| formula | space group | theory | result |
|---|---|---|---|
| ZrNi4Ga | F-43m, cubic | r²SCAN+rVV10 | formation energy -0.42 eV/atom |
| B27 titanium monosilicide | - | HSE | density of states within about 0.2 eV of the Fermi energy 0.176 states/eV per atom |